Relaxed structures from a DFT study of interstitial O near the interface of amorphous ZrO2 on amorphous SiO2

They can include metastable forms and reference structures, such as a clean host or a free molecule. Learned potentials proposed many of the starting structures, and made any amorphous part.

A periodic cell (O151Si35Zr40, charge +1, net moment 1 μB), relaxed in r2SCAN:
226
Lattice="11 0 0 0 11 0 0 0 24.5741" pbc="T T T"
O 7.078 3.711 0.09
Zr 8.062 7.369 0.095
Si 8.044 2.396 0.187
Zr 3.307 10.771 0.252
O 0.789 8.726 0.528
O 1.23 3.313 0.568
O 7.09 1.261 0.908
Zr 4.344 7.589 0.906
O 9.341 2.82 1.104
Zr 10.645 4.667 1.185
O 6.257 8.017 1.185
O 1.626 0.295 1.314
Zr 10.808 10.372 1.332
O 9.076 8.764 1.36
Zr 7.282 10.105 1.427
O 8.738 5.932 1.559
O 4.019 0.877 1.898
O 3.407 9.265 1.956
O 9.047 0.144 2.092
Zr 2.28 2.157 2.09
O 0.631 5.952 2.345
O 4.195 3.37 2.497
O 3.462 6.7 2.517
Zr 5.696 1.964 2.727
O 5.914 10.784 2.943
O 0.228 1.593 2.999
O 7.417 3.018 3.011
O 0.213 9.133 3.01
Zr 9.282 1.927 3.151
Zr 7.88 5.01 3.221
O 7.513 8.986 3.224
O 9.838 4.156 3.273
Zr 1.714 7.7 3.291
Zr 9.377 8.217 3.371
O 1.689 3.604 3.454
Zr 3.78 10.484 3.562
Zr 3.928 5.03 3.706
O 5.945 5.453 3.699
O 2.599 1.054 3.971
Zr 0.366 5.065 4.413
O 8.369 6.625 4.412
O 8.14 0.577 4.477
O 10.926 7.167 4.52
O 2.763 8.827 4.588
O 5.324 1.72 4.651
O 2.198 6.038 4.668
Zr 6.823 9.956 4.784
Zr 1.184 2.054 5.036
O 4.843 10.134 5.23
O 10.005 2.321 5.278
O 9.162 9.135 5.289
O 3.873 3.888 5.406
O 7.622 4.348 5.504
O 0.353 0.164 5.63
O 6.249 8.106 5.578
O 4.474 6.294 5.684
Zr 6.522 6.126 5.795
O 1.254 3.92 5.895
Zr 9.332 0.371 6.085
O 10.15 5.317 6.133
Zr 4.203 8.381 6.238
Zr 9.774 7.337 6.315
Zr 4.482 2.198 6.422
O 2.45 1.629 6.705
Zr 9.03 3.612 6.695
Zr 2.771 5.193 6.694
O 7.39 10.382 7.005
O 8.26 1.75 7.146
O 8.048 6.632 7.163
O 0.45 8.111 7.213
Zr 0.99 10.129 7.2
O 2.916 9.755 7.347
O 4.999 0.547 7.586
O 3.168 7.054 7.585
O 5.909 2.944 7.731
O 7.803 9.328 7.728
O 9.978 10.481 7.807
O 3.412 3.709 8.041
O 5.134 8.763 8.021
O 0.031 2.988 8.147
O 1.24 5.522 8.112
O 5.798 5.767 8.236
Zr 6.743 1.124 8.501
O 8.78 4.174 8.649
Zr 1.869 2.25 8.659
O 1.151 0.345 8.811
Zr 1.643 7.41 8.924
Zr 7.787 6.038 9.12
Zr 4.004 10.387 9.066
Zr 5.083 4.044 9.398
Zr 10.846 4.621 9.358
O 9.801 6.5 9.352
Zr 4.88 7.388 9.466
O 3.496 1.38 9.625
O 3.157 8.557 9.744
O 8.487 1.174 9.771
O 0.406 8.921 9.758
O 6.029 10.523 9.787
Zr 10.195 10.77 9.834
O 6.927 7.624 9.941
O 3.744 5.81 10.065
O 6.041 2.251 10.195
O 1.413 3.539 10.423
O 6.863 4.668 10.379
O 1.054 6.251 10.623
Zr 8.033 2.973 10.75
O 9.073 9.301 10.793
O 9.878 3.796 11.072
Zr 10.392 7.648 11.069
Zr 7.053 9.39 11.145
O 10.945 0.961 11.162
O 4.023 3.673 11.211
O 5.083 8.354 11.431
O 3.819 10.605 11.443
Zr 4.206 1.679 11.603
Zr 2.591 5.084 11.647
O 8.905 6.634 12.037
Zr 0.256 2.639 12.092
O 7.393 10.905 12.335
Si 4.155 9.32 12.365
O 2.377 1.923 12.535
O 7.977 2.428 12.619
O 0.376 7.8 12.745
O 5.519 1.612 13.054
Si 7.08 1.208 13.226
O 1.028 4.362 13.19
O 3.485 5.932 13.201
O 7.24 8.217 13.151
O 2.921 8.684 13.192
Si 8.361 7.05 13.482
O 5.209 9.765 13.556
O 0.309 1.863 13.943
Si 1.856 1.434 14.027
O 2.033 10.869 14.168
O 7.69 5.855 14.33
Si 0.054 7.603 14.308
Si 6.152 8.695 14.319
O 9.446 7.789 14.442
O 9.65 4.184 14.454
Si 0.243 4.59 14.641
Si 4.323 6.063 14.574
O 5.35 7.337 14.603
Si 2.31 9.351 14.553
O 7.477 0.93 14.762
O 5.067 4.631 14.79
O 0.438 6.165 14.901
O 2.781 2.197 15.085
O 0.941 8.695 15.087
Si 8.394 4.775 15.325
O 7.036 9.405 15.472
O 3.386 9.285 15.754
O 7.222 3.81 15.925
Si 7.665 10.861 15.939
O 0.695 3.871 16.01
O 3.473 6.304 15.95
Si 5.605 3.919 16.152
O 4.945 2.463 16.448
O 9.207 10.895 16.459
Si 3.395 2.013 16.569
O 9.107 5.489 16.585
O 3.099 0.518 17.069
O 0.306 1.431 17.053
O 6.818 0.303 17.234
Si 3.359 9.947 17.229
Si 0.896 2.946 17.315
O 5.079 4.831 17.407
Si 4.216 6.218 17.399
O 2.499 2.928 17.566
O 5.339 7.362 17.635
Si 10.005 0.655 17.658
O 4.767 9.844 17.933
Si 8.939 5.734 18.165
O 2.36 9.1 18.174
O 9.144 1.809 18.438
O 7.645 6.589 18.442
Si 6.169 10.403 18.387
O 3.115 6.507 18.552
O 0.161 3.477 18.663
O 10.222 6.543 18.702
O 7.028 9.074 18.743
Si 6.455 7.558 18.791
O 10.367 10.578 18.816
O 8.71 4.344 18.946
Si 2.601 7.899 19.246
Si 9.687 3.111 19.252
O 5.978 0.306 19.691
O 1.218 7.614 19.962
Si 10.679 7.228 20.081
O 5.908 7.159 20.268
Si 9.876 10.198 20.316
O 3.637 8.394 20.409
O 9.864 8.588 20.438
O 8.402 10.759 20.659
Si 7.005 0.527 20.896
O 9.682 2.885 20.871
O 7.21 2.109 21.034
O 10.491 6.157 21.296
Si 4.721 7.567 21.287
O 10.89 10.9 21.377
Si 8.379 2.874 21.836
O 3.959 6.274 21.899
O 7.819 4.341 22.212
O 6.285 10.986 22.232
O 5.39 8.494 22.465
Si 0.417 0.35 22.825
O 0.998 1.881 22.812
Si 10.684 6.597 22.843
O 1.064 7.505 22.808
O 5.207 4.21 22.896
O 2.597 4.115 22.962
Si 3.882 5.139 23.066
Si 6.117 9.738 23.206
O 1.71 10.296 23.151
O 8.598 2.086 23.255
O 9.447 7.498 23.304
Si 6.697 4.623 23.355
Si 1.978 2.819 23.72
Si 1.596 8.693 23.729
O 6.773 6.16 23.767
O 10.765 5.38 23.926
O 7.515 9.367 23.949
O 10.425 0.068 24.047
O 3.185 8.642 24.072
O 3.104 1.821 24.341
O 3.909 5.914 24.483
O 5.281 10.256 24.524

A periodic cell (O151Si35Zr40, charge +2), relaxed in r2SCAN:
226
Lattice="11 0 0 0 11 0 0 0 24.5741" pbc="T T T"
O 7.034 3.726 0.088
Zr 8.043 7.392 0.07
Si 7.992 2.406 0.179
Zr 3.281 10.768 0.241
O 0.762 8.697 0.486
O 1.209 3.308 0.592
O 7.041 1.284 0.936
Zr 4.334 7.59 0.911
O 9.305 2.846 1.076
Zr 10.611 4.688 1.149
O 6.245 8.023 1.228
O 1.588 0.279 1.304
Zr 10.768 10.336 1.269
O 9.046 8.762 1.373
O 8.733 5.915 1.5
Zr 7.251 10.108 1.467
O 3.964 0.879 1.915
O 9.044 0.174 2.017
O 3.36 9.252 1.957
Zr 2.229 2.125 2.099
O 0.639 5.918 2.351
O 4.127 3.37 2.546
O 3.447 6.697 2.527
Zr 5.658 1.973 2.72
O 0.22 1.588 2.976
O 7.376 3.046 2.991
O 0.208 9.143 2.983
O 5.844 10.803 2.966
Zr 9.257 1.956 3.095
O 9.809 4.176 3.247
Zr 7.872 5.025 3.167
Zr 1.68 7.701 3.283
O 7.531 9.103 3.285
Zr 9.348 8.264 3.392
O 1.58 3.528 3.564
Zr 3.73 10.465 3.558
Zr 3.948 5.068 3.722
O 5.94 5.48 3.684
O 2.541 1.016 3.992
O 8.17 0.643 4.38
Zr 0.326 5.08 4.404
O 8.345 6.643 4.374
O 10.925 7.181 4.503
O 2.74 8.798 4.604
O 5.343 1.726 4.665
O 2.188 6.004 4.683
Zr 6.717 10.054 4.878
Zr 1.111 1.979 5.061
O 9.985 2.354 5.226
O 9.203 9.153 5.296
O 4.731 10.187 5.29
O 3.832 3.868 5.42
O 7.623 4.369 5.486
O 6.193 8.145 5.543
O 0.259 0.126 5.717
Zr 6.545 6.151 5.75
O 4.479 6.282 5.675
O 1.252 3.91 5.91
Zr 9.192 0.392 6.035
O 10.186 5.334 6.145
Zr 4.187 8.38 6.244
Zr 9.786 7.409 6.341
Zr 4.467 2.173 6.414
O 2.398 1.584 6.715
Zr 9.052 3.655 6.681
Zr 2.802 5.204 6.707
O 7.317 10.698 6.734
O 8.047 6.628 7.136
O 0.547 8.088 7.184
O 8.506 1.795 7.304
Zr 0.977 10.098 7.254
O 2.864 9.762 7.458
O 3.217 7.042 7.607
O 4.91 0.572 7.685
O 5.967 2.875 7.656
O 9.076 8.826 7.927
O 9.697 10.042 7.858
O 0.062 3.133 8
O 3.425 3.646 8.038
O 5.134 8.742 8.019
O 1.284 5.528 8.12
O 5.813 5.735 8.218
Zr 6.818 0.978 8.341
O 0.635 0.516 8.648
Zr 1.84 2.248 8.626
O 8.802 4.198 8.644
Zr 1.683 7.418 8.932
Zr 7.801 6.026 9.097
Zr 4.102 10.333 9.142
Zr 5.117 3.992 9.359
Zr 10.845 4.644 9.368
O 9.817 6.492 9.378
Zr 4.909 7.338 9.461
O 3.244 1.211 9.658
O 0.437 8.965 9.722
O 6.148 10.443 9.728
O 8.492 1.108 9.797
O 3.196 8.512 9.787
O 6.948 7.597 9.94
Zr 10.139 10.82 9.996
O 3.764 5.778 10.053
O 5.976 2.188 10.15
O 1.375 3.509 10.401
O 6.863 4.633 10.353
O 1.077 6.243 10.621
Zr 7.977 2.923 10.738
O 9.093 9.271 10.889
O 9.852 3.707 11.038
O 3.998 3.628 11.141
Zr 10.422 7.646 11.078
Zr 7.069 9.339 11.189
O 10.959 0.85 11.352
O 5.12 8.299 11.444
O 3.941 10.568 11.439
Zr 4.191 1.661 11.593
Zr 2.615 5.067 11.637
O 8.959 6.613 12.048
Zr 0.254 2.646 12.12
O 7.362 10.91 12.32
Si 4.207 9.276 12.382
O 2.378 1.923 12.539
O 7.903 2.431 12.615
O 0.409 7.791 12.746
O 5.467 1.593 13.067
Si 7.031 1.196 13.236
O 1.036 4.352 13.179
O 3.517 5.902 13.183
O 7.279 8.189 13.174
O 2.943 8.681 13.184
Si 8.403 7.021 13.495
O 5.255 9.723 13.569
Si 1.869 1.433 14.04
O 0.328 1.89 13.973
O 2.03 10.863 14.148
O 7.717 5.828 14.327
Si 0.09 7.587 14.314
Si 6.189 8.658 14.348
O 9.675 4.162 14.451
O 9.483 7.765 14.453
Si 2.329 9.351 14.546
Si 4.344 6.032 14.571
O 5.376 7.303 14.61
Si 0.265 4.572 14.652
O 7.441 0.906 14.762
O 5.083 4.6 14.786
O 0.476 6.147 14.894
O 2.808 2.181 15.092
O 0.972 8.682 15.089
Si 8.415 4.747 15.327
O 7.067 9.38 15.494
O 3.416 9.295 15.734
O 7.239 3.786 15.924
O 3.481 6.281 15.936
Si 7.679 10.851 15.948
O 0.72 3.867 16.023
Si 5.623 3.898 16.155
O 9.23 10.922 16.427
O 4.966 2.443 16.461
Si 3.414 2.002 16.583
O 9.129 5.461 16.584
O 3.109 0.507 17.079
O 0.33 1.43 17.063
Si 3.379 9.936 17.22
O 6.857 0.282 17.26
Si 0.918 2.943 17.334
O 5.09 4.82 17.4
Si 4.21 6.197 17.394
Si 10.017 0.661 17.649
O 2.523 2.923 17.575
O 5.321 7.351 17.645
O 4.793 9.83 17.908
O 2.377 9.079 18.148
Si 8.937 5.726 18.16
O 9.163 1.815 18.438
O 7.612 6.545 18.412
Si 6.187 10.378 18.4
O 3.103 6.482 18.541
O 0.182 3.474 18.682
O 10.195 6.577 18.684
Si 6.448 7.532 18.799
O 7.035 9.043 18.757
O 10.349 10.563 18.795
O 8.732 4.346 18.961
Si 2.6 7.884 19.229
Si 9.704 3.109 19.265
O 5.972 0.271 19.706
O 1.212 7.615 19.939
Si 10.67 7.242 20.065
O 5.905 7.138 20.279
Si 9.875 10.207 20.305
O 3.639 8.384 20.387
O 9.865 8.6 20.449
O 8.406 10.771 20.671
Si 7.002 0.531 20.902
O 9.676 2.879 20.885
O 7.197 2.118 21.012
O 10.476 6.161 21.272
Si 4.715 7.571 21.287
O 10.914 10.92 21.338
Si 8.357 2.876 21.83
O 3.936 6.297 21.917
O 7.809 4.347 22.215
O 6.289 0.012 22.253
O 5.381 8.518 22.454
Si 0.422 0.358 22.793
O 0.993 1.891 22.817
Si 10.685 6.6 22.814
O 1.064 7.51 22.764
O 5.189 4.224 22.878
O 2.581 4.127 22.987
Si 3.868 5.15 23.072
O 1.713 10.3 23.141
Si 6.101 9.756 23.211
O 8.541 2.078 23.253
Si 6.676 4.638 23.344
O 9.451 7.491 23.305
Si 1.963 2.828 23.734
Si 1.593 8.686 23.699
O 6.75 6.178 23.757
O 10.788 5.383 23.896
O 10.413 0.056 23.997
O 7.49 9.376 23.97
O 3.175 8.639 24.07
O 3.081 1.824 24.363
O 3.91 5.914 24.498
O 5.254 10.258 24.534

A periodic cell (O151Si35Zr40, charge +2), relaxed in r2SCAN:
226
Lattice="11 0 0 0 11 0 0 0 24.5741" pbc="T T T"
O 7.131 3.763 0.106
Zr 8.057 7.415 0.06
Si 8.052 2.413 0.176
Zr 3.314 10.739 0.258
O 0.804 8.729 0.524
O 1.265 3.297 0.563
O 7.078 1.294 0.899
Zr 4.344 7.565 0.911
O 9.36 2.826 1.091
O 6.242 8.044 1.149
Zr 10.733 4.621 1.169
O 1.638 0.283 1.32
O 9.085 8.839 1.277
Zr 10.803 10.374 1.33
Zr 7.278 10.127 1.392
O 8.743 6.186 1.746
O 4.038 0.852 1.919
O 3.421 9.254 1.969
O 9.032 0.18 2.062
Zr 2.306 2.12 2.094
O 0.695 5.914 2.315
O 4.201 3.351 2.506
O 3.471 6.684 2.539
Zr 5.708 1.949 2.726
O 0.226 1.546 3.011
O 7.42 3.019 3.024
O 0.17 9.075 2.977
O 5.95 10.757 2.951
Zr 9.282 1.937 3.109
O 9.845 4.162 3.228
Zr 9.352 8.057 3.201
O 7.532 8.923 3.158
Zr 7.876 5.016 3.261
Zr 1.706 7.687 3.29
O 1.683 3.558 3.453
Zr 3.823 10.464 3.574
Zr 3.93 5.013 3.71
O 5.94 5.423 3.736
O 2.594 1.005 3.987
Zr 0.381 5.016 4.395
O 10.908 7.107 4.444
O 8.12 0.566 4.457
O 8.344 6.595 4.477
O 5.29 1.688 4.643
O 2.77 8.807 4.597
O 2.188 6.009 4.681
Zr 6.884 9.826 4.768
Zr 1.168 1.991 5.033
O 9.115 9.088 5.217
O 4.894 10.084 5.239
O 9.995 2.308 5.252
O 3.877 3.869 5.425
O 7.635 4.32 5.54
O 6.237 8.032 5.579
O 0.306 0.112 5.744
O 4.45 6.269 5.693
O 1.259 3.863 5.891
Zr 6.499 6.055 5.859
Zr 9.28 0.408 6.008
O 10.162 5.288 6.105
Zr 9.723 7.317 6.207
Zr 4.196 8.345 6.217
Zr 4.467 2.164 6.407
O 2.436 1.597 6.712
Zr 9.079 3.617 6.73
Zr 2.747 5.168 6.686
O 7.484 10.325 6.998
O 8.306 1.744 7.181
O 8.053 6.651 7.181
O 0.39 8.041 7.181
Zr 0.927 10.01 7.289
O 2.834 9.772 7.402
O 5.014 0.522 7.61
O 3.127 7.047 7.559
O 5.903 2.923 7.701
O 8.347 9.458 7.746
O 9.595 10.238 7.853
O 5.112 8.732 8.009
O 10.981 3.062 8.111
O 3.385 3.663 8.053
O 1.239 5.488 8.143
O 5.804 5.752 8.191
Zr 6.75 1.114 8.486
Zr 1.805 2.248 8.6
O 0.649 0.469 8.651
O 8.751 4.181 8.676
Zr 1.641 7.373 8.924
Zr 7.802 6.049 9.12
Zr 4.069 10.322 9.09
Zr 5.069 4.031 9.363
Zr 10.823 4.62 9.399
O 9.801 6.485 9.411
Zr 4.887 7.349 9.463
O 3.278 1.216 9.604
O 3.169 8.51 9.749
O 0.408 8.951 9.665
O 8.494 1.208 9.809
O 6.088 10.484 9.777
O 6.932 7.635 9.921
O 3.748 5.775 10.035
Zr 10.099 10.854 9.979
O 5.987 2.221 10.156
O 1.369 3.499 10.422
O 6.817 4.685 10.381
O 1.073 6.255 10.653
Zr 7.97 3.012 10.789
O 9.056 9.275 10.819
O 3.984 3.617 11.144
O 9.845 3.74 11.097
Zr 10.419 7.677 11.078
Zr 7.037 9.353 11.209
O 10.956 0.851 11.34
O 5.088 8.288 11.432
O 3.864 10.545 11.424
Zr 4.146 1.634 11.575
Zr 2.595 5.053 11.642
Zr 0.247 2.631 12.134
O 8.975 6.631 12.069
O 7.427 10.931 12.304
Si 4.175 9.268 12.37
O 2.365 1.903 12.544
O 7.861 2.474 12.647
O 0.378 7.898 12.754
O 5.45 1.543 13.019
Si 7.024 1.195 13.222
O 1.046 4.341 13.176
O 3.512 5.894 13.173
O 7.278 8.192 13.168
O 2.951 8.659 13.218
Si 8.411 7.038 13.512
O 5.27 9.728 13.514
O 0.323 1.87 13.982
Si 1.865 1.419 14.052
O 2.041 10.85 14.159
O 7.727 5.844 14.345
Si 0.082 7.627 14.318
Si 6.177 8.661 14.333
O 9.676 4.165 14.438
O 9.476 7.794 14.479
Si 0.264 4.588 14.636
Si 4.338 6.031 14.56
O 5.363 7.309 14.587
Si 2.344 9.344 14.577
O 7.421 0.906 14.752
O 5.086 4.604 14.778
O 0.47 6.166 14.842
O 2.805 2.181 15.09
O 0.986 8.68 15.127
Si 8.422 4.746 15.33
O 7.047 9.383 15.482
O 3.441 9.302 15.756
O 7.239 3.792 15.923
O 3.474 6.283 15.922
Si 7.656 10.856 15.941
O 0.729 3.887 16.005
Si 5.62 3.906 16.154
O 9.201 10.925 16.443
O 4.956 2.454 16.461
Si 3.406 2.006 16.585
O 9.159 5.434 16.589
O 0.305 1.449 17.048
O 3.092 0.512 17.079
O 6.805 0.291 17.23
Si 3.368 9.943 17.246
Si 0.905 2.958 17.316
O 5.091 4.836 17.391
Si 4.204 6.208 17.382
O 2.508 2.928 17.571
O 5.298 7.377 17.629
Si 10.002 0.673 17.652
O 4.754 9.855 17.987
Si 8.931 5.731 18.156
O 2.355 9.072 18.15
O 7.609 6.572 18.341
O 9.146 1.829 18.435
Si 6.174 10.4 18.399
O 3.088 6.474 18.525
O 0.161 3.502 18.652
O 10.187 6.571 18.703
O 7.03 9.063 18.734
Si 6.445 7.549 18.761
O 10.358 10.588 18.805
O 8.707 4.361 18.973
Si 2.593 7.871 19.225
Si 9.694 3.127 19.252
O 6.002 0.321 19.689
O 1.214 7.6 19.954
Si 10.671 7.235 20.081
O 5.926 7.141 20.248
Si 9.886 10.209 20.312
O 3.639 8.358 20.381
O 9.873 8.601 20.448
O 8.417 10.775 20.67
Si 7.023 0.551 20.893
O 9.708 2.89 20.871
O 7.229 2.134 21.024
O 10.489 6.157 21.294
Si 4.735 7.555 21.263
O 10.914 10.905 21.367
Si 8.4 2.888 21.828
O 3.991 6.265 21.905
O 6.289 0.02 22.226
O 7.853 4.359 22.212
O 5.387 8.517 22.425
Si 0.446 0.339 22.815
O 1.041 1.865 22.807
Si 10.691 6.589 22.838
O 1.087 7.471 22.82
O 5.242 4.2 22.903
O 2.633 4.096 22.961
Si 3.915 5.126 23.064
O 1.733 10.276 23.144
O 8.6 2.093 23.249
Si 6.107 9.757 23.174
Si 6.728 4.638 23.349
O 9.469 7.506 23.301
Si 2.023 2.796 23.711
Si 1.61 8.675 23.726
O 6.789 6.176 23.757
O 10.739 5.372 23.935
O 7.508 9.378 23.912
O 10.455 0.074 24.043
O 3.2 8.622 24.08
O 3.132 1.803 24.366
O 3.928 5.889 24.49
O 5.288 10.282 24.504

A periodic cell (O151Si35Zr40), relaxed in r2SCAN:
226
Lattice="11 0 0 0 11 0 0 0 24.5741" pbc="T T T"
O 7.09 3.705 0.074
Zr 8.045 7.377 0.054
Si 8.059 2.384 0.176
Zr 3.285 10.743 0.288
O 0.756 8.691 0.475
O 1.214 3.309 0.576
O 7.103 1.24 0.865
Zr 4.32 7.57 0.946
O 9.352 2.821 1.089
Zr 10.641 4.679 1.204
O 6.24 7.998 1.174
O 1.58 0.278 1.331
O 9.069 8.746 1.341
Zr 10.788 10.311 1.299
Zr 7.303 10.117 1.445
O 8.727 5.891 1.452
O 4.005 0.853 1.907
O 3.443 9.279 1.962
O 9.078 0.159 2.092
Zr 2.275 2.154 2.105
O 4.169 3.332 2.44
O 0.528 6.011 2.404
O 3.393 6.687 2.535
Zr 5.69 1.943 2.705
O 7.422 2.959 2.947
O 5.963 10.816 2.938
O 0.26 1.706 3.046
O 0.214 9.09 2.982
Zr 7.812 4.963 3.073
Zr 9.3 1.937 3.188
O 7.541 8.998 3.226
O 9.802 4.171 3.262
O 1.776 3.69 3.447
Zr 1.69 7.694 3.378
Zr 9.387 8.142 3.359
O 5.869 5.383 3.56
Zr 3.818 10.493 3.591
Zr 3.8 4.955 3.667
O 2.61 1.066 3.986
O 8.281 6.556 4.27
O 8.206 0.602 4.513
Zr 0.257 5.122 4.498
O 5.301 1.73 4.633
O 10.881 7.201 4.636
O 2.8 8.854 4.582
O 2.143 6.05 4.71
Zr 6.941 9.945 4.842
Zr 1.186 2.11 5.04
O 9.194 9.114 5.182
O 4.942 10.105 5.202
O 9.989 2.418 5.329
O 3.864 3.896 5.414
O 7.523 4.264 5.358
O 0.349 0.211 5.554
Zr 6.511 6.094 5.602
O 4.48 6.295 5.647
O 6.332 8.082 5.579
O 1.232 3.956 5.905
Zr 9.355 0.451 6.183
O 10.073 5.344 6.186
Zr 4.287 8.371 6.231
Zr 4.496 2.207 6.419
Zr 9.635 7.546 6.479
O 2.452 1.628 6.704
Zr 8.891 3.718 6.655
Zr 2.765 5.223 6.7
O 7.763 10.194 6.998
O 7.943 6.366 7.105
Zr 1.14 10.256 7.114
O 8.194 1.79 7.171
O 0.439 8.289 7.246
O 3.026 9.762 7.17
O 5.047 0.524 7.532
O 3.167 7.078 7.585
O 8.405 8.997 7.562
O 5.871 2.95 7.769
O 10.319 10.901 7.925
O 5.136 8.777 8.027
O 3.367 3.739 8.059
O 1.203 5.592 8.058
O 0.139 2.952 8.232
O 5.685 5.742 8.376
Zr 6.734 1.102 8.547
Zr 1.95 2.239 8.731
O 8.788 4.14 8.693
O 1.774 0.189 8.841
Zr 1.592 7.461 8.899
Zr 3.888 10.46 8.986
Zr 7.715 6.02 9.111
O 9.753 6.547 9.25
Zr 10.86 4.634 9.315
Zr 5.046 4.019 9.447
Zr 4.826 7.415 9.454
O 3.721 1.579 9.651
O 3.095 8.623 9.687
O 8.487 1.122 9.801
O 0.346 8.933 9.848
O 6.007 10.532 9.788
O 6.874 7.616 9.95
Zr 10.146 10.719 9.903
O 3.653 5.86 10.118
O 6.126 2.258 10.232
O 6.868 4.651 10.406
O 1.47 3.588 10.467
O 0.982 6.245 10.565
Zr 8.084 2.989 10.709
O 9.012 9.267 10.851
O 0.093 1.012 10.978
Zr 10.326 7.59 11.042
O 9.928 3.831 11.065
Zr 6.986 9.384 11.126
O 4.061 3.731 11.32
O 5.006 8.379 11.421
O 3.788 10.67 11.458
Zr 4.261 1.719 11.655
Zr 2.574 5.126 11.662
O 8.812 6.573 11.972
Zr 0.283 2.654 12.054
Si 4.094 9.358 12.348
O 7.379 10.863 12.365
O 2.393 1.933 12.555
O 8.114 2.371 12.578
O 0.349 7.615 12.724
O 5.613 1.672 13.08
O 7.165 8.172 13.115
O 2.844 8.707 13.145
Si 7.161 1.21 13.213
O 0.965 4.35 13.236
O 3.416 5.949 13.282
Si 8.279 6.993 13.417
O 5.146 9.757 13.564
O 0.278 1.834 13.894
Si 1.828 1.427 14.016
O 1.991 10.864 14.189
O 7.612 5.795 14.265
Si 10.994 7.527 14.284
Si 6.113 8.687 14.294
O 9.382 7.716 14.372
Si 2.228 9.331 14.52
O 9.606 4.182 14.562
Si 4.29 6.064 14.626
O 5.316 7.34 14.639
Si 0.204 4.567 14.69
O 7.559 0.938 14.757
O 5.031 4.627 14.83
O 0.388 6.141 14.99
O 0.84 8.687 15.013
O 2.739 2.168 15.104
Si 8.32 4.804 15.343
O 7.035 9.401 15.416
O 3.286 9.216 15.736
O 7.192 3.794 15.946
Si 7.69 10.835 15.905
O 0.674 3.827 16.049
O 3.495 6.299 16.039
Si 5.578 3.879 16.167
O 4.943 2.406 16.419
O 9.227 10.815 16.448
Si 3.398 1.961 16.563
O 8.904 5.657 16.588
O 0.328 1.358 17.04
O 3.152 0.461 17.07
O 6.836 0.263 17.204
Si 3.368 9.883 17.201
Si 0.91 2.873 17.325
O 5.045 4.732 17.459
Si 4.282 6.174 17.458
Si 10.03 0.574 17.642
O 2.512 2.861 17.58
O 5.51 7.215 17.643
O 4.819 9.712 17.815
Si 8.942 5.712 18.193
O 2.389 9.094 18.212
Si 6.184 10.331 18.329
O 9.164 1.716 18.43
O 3.231 6.536 18.634
O 0.194 3.37 18.693
O 10.293 6.442 18.681
O 7.073 9.031 18.714
O 8.74 4.243 18.814
O 7.753 6.55 18.806
O 10.396 10.5 18.8
Si 6.514 7.518 18.873
Si 9.697 3.031 19.226
Si 2.626 7.905 19.294
O 5.963 0.221 19.642
O 1.231 7.563 19.949
Si 10.697 7.163 20.065
O 5.855 7.214 20.317
Si 9.884 10.137 20.299
O 9.875 8.525 20.409
O 3.592 8.434 20.499
O 8.401 10.697 20.622
Si 6.997 0.458 20.848
O 9.655 2.856 20.846
O 7.204 2.042 20.986
O 10.502 6.109 21.291
Si 4.679 7.581 21.353
O 10.887 10.861 21.36
Si 8.347 2.829 21.806
O 3.929 6.267 21.931
O 7.77 4.294 22.161
O 6.271 10.937 22.183
O 5.363 8.476 22.536
Si 0.414 0.323 22.81
O 0.987 1.859 22.809
Si 10.695 6.577 22.835
O 1.071 7.495 22.763
O 5.187 4.193 22.904
O 2.584 4.094 22.975
Si 3.864 5.121 23.092
O 1.713 10.277 23.134
O 8.586 2.069 23.231
Si 6.099 9.745 23.225
Si 6.688 4.604 23.335
O 9.448 7.477 23.273
Si 1.956 2.799 23.735
O 6.779 6.146 23.717
Si 1.597 8.672 23.702
O 10.803 5.383 23.932
O 7.504 9.377 23.949
O 10.409 0.036 24.017
O 3.173 8.616 24.092
O 3.076 1.801 24.363
O 3.904 5.888 24.511
O 5.263 10.295 24.515
